DFT results

- MoW2Ge2Si4 (space group Imm2), neutral Si vacancy (VSi) (next to 4 Ge, 1 Mo, 1 Si and 4 W), 27-atom cell, from the pure elements: TPSS (remark: doubtful: it includes the strain energy of another functional's geometry) E_f 2.64 eV
- AlGa2As3 (space group P1), neutral Ga vacancy (VGa) (site 4 of 4), 24-atom cell, from the pure elements: SevenNet-0 (machine-learned potential) E_f 2.19 eV
- Cd3SSeTe (space group P3m1), neutral Te on the S site (TeS), under -1.5% of biaxial strain in the (0001) plane (on the ordered crystal's own axes), 24-atom cell, from the pure elements: DFT-PBEsol E_f 0.56 eV
- GaAlAsSb (space group Pm), neutral Al vacancy (VAl) (next to 3 As and 1 Sb), 32-atom cell, from the pure elements: DFT (LDA) E_f 2.85 eV
- α-GeSe (space group Pnma), neutral Se vacancy, 32-atom cell, Se-rich: MACE-MPA-0 (machine-learned potential) (remark: doubtful: it includes the strain energy of another functional's geometry) E_f 2.03 eV
- Hf3NbS8 (space group P2/m), neutral Nb-on-Hf antisite (site 1 of 3), 24-atom cell, from the pure elements: PBE+D3(BJ) E_f 1.97 eV
- ilmenite-type zinc metagermanate (space group R-3), neutral Ge vacancy (VGe), 40-atom cell, from the pure elements: DFT-PBEsol E_f 10.44 eV
- lithium orthothioborate (Li3BS3) (space group Pnma), neutral S vacancy (VS) (site 1 of 2), 28-atom cell, from the pure elements: WC (remark: doubtful: it includes the strain energy of another functional's geometry) E_f 3.82 eV
- Al2S3 (space group Cc), neutral S vacancy (site 1 of 3), 30-atom cell, S-rich: DFT-r2SCAN E_f 3.20 eV
- WMo3S8 (space group Pmm2), neutral W-on-Mo antisite (site 3 of 3), 24-atom cell, from the pure elements: PBE+D3(BJ) E_f 0.16 eV
- In4TeSe2S (space group R3m), neutral Se on the Te site (SeTe), 32-atom cell, from the pure elements: PET-OMat-S+D3(BJ) (machine-learned potential) E_f -0.56 eV
- Mo2SSe3 (space group P3m1), neutral S on the Mo site (SMo) (next to 3 S and 3 Se), 24-atom cell, from the pure elements: PBE+D3(BJ) E_f 5.59 eV
- Mo8V2Ge3Si3 (space group C2), neutral Mo vacancy (Vac_{Mo}) (9-fold site), 32-atom cell, from the pure elements: PET-OMat-S (machine-learned potential) E_f 1.23 eV
- zinc-blende gallium phosphide, neutral Ga vacancy (VGa), 32-atom cell, P-rich: DFT-PBEsol E_f 3.59 eV
- SnSiO4 (space group Cmmm), neutral Li in an interstitial position (Li_{i}), 24-atom cell, from the pure elements: DFT-PBEsol E_f 0.67 eV
- potassium niobate (KNbO3) (space group Amm2), neutral O vacancy (VO) (5-fold site), 30-atom cell, from the pure elements: MACE-MPA-0 (machine-learned potential) E_f 4.78 eV
- CaMg2Bi2 (space group P-3m1), neutral Bi interstitial, 30-atom cell, from the pure elements: vdW-DF-cx (remark: doubtful: it includes the strain energy of another functional's geometry) E_f 2.39 eV
- ZnMgSi2O6 (space group R3), neutral Mg vacancy (VMg), 40-atom cell, from the pure elements: DFT-PBEsol E_f 8.65 eV
- VTi2CN2 (space group P3m1), neutral N vacancy (Vac_{N}) (next to 6 Ti), 24-atom cell, from the pure elements: DFT-PBEsol E_f 2.84 eV
- Li2VAlO4 (space group P2/m), neutral H interstitial, 32-atom cell, from the pure elements: DFT-PBE E_f 1.59 eV
- InGaN2 (space group P3m1), neutral In vacancy (site 1 of 3), 36-atom cell, from the pure elements: PET-OMat-S (machine-learned potential) E_f 5.56 eV
- Sn3Ge4Si3 (space group R3m), neutral Ge vacancy (VGe) (next to 3 Ge and 1 Sn), 30-atom cell, from the pure elements: DFT-r2SCAN (remark: doubtful: it includes the strain energy of another functional's geometry) E_f 2.62 eV
- SnHf2SiO8 (space group Cmm2), neutral O vacancy (VO) (site 2 of 4), 24-atom cell, from the pure elements: DFT-PBE E_f 4.44 eV
- InSb3Te6 (space group Cm), neutral Sb vacancy (VSb) (site 3 of 3), 30-atom cell, from the pure elements: PBE+D3 E_f 1.65 eV